DFT results

When CNiPtSc2 [P4/mmm, tetragonal] is calculated with r2SCAN, the calculated band-gap energy (incl. SOC) is 0.00 eV.

We ran r2SCAN on Al2Ni9Ta [P4/mmm, tetragonal] and found that its calculated band-gap energy (incl. SOC) is 0.00 eV.

When MgTe4Tl2U [P2/m, monoclinic] is calculated with r2SCAN+rVV10, the calculated band-gap energy (incl. SOC) is 0.00 eV.

When Sr2Pt4BiAs3 [P-4m2] is calculated with HSE06, the calculated band-gap energy (incl. SOC) is 0.00 eV.

When Pt2Cu3Ga8 [Cmmm] is calculated with r2SCAN, the calculated band-gap energy (incl. SOC) is 0.00 eV.

When Bi3In4Mg [P-1, triclinic] is calculated with HSE06, the calculated band-gap energy (incl. SOC) is 0.00 eV.

When LaMgAuGa2 [Imm2] is calculated with r2SCAN, the calculated band-gap energy (incl. SOC) is 0.00 eV.

We ran r2SCAN+rVV10 on Cu5Ge2Te7 [C2, monoclinic] and found that its calculated band-gap energy (incl. SOC) is 0.00 eV.

When Pt3SnY4 [Pmm2, orthorhombic] is calculated with r2SCAN, the calculated band-gap energy (incl. SOC) is 0.00 eV.

We ran r2SCAN on BaIrZn2 [Cmcm, orthorhombic] and found that its calculated band-gap energy (incl. SOC) is 0.00 eV.

When Ga2Pt2SrY [P-3m1, trigonal] is calculated with r2SCAN, the calculated band-gap energy (incl. SOC) is 0.00 eV.

We ran r2SCAN on Ni8Pt2Zn [C2/m, monoclinic] and found that its calculated band-gap energy (incl. SOC) is 0.00 eV.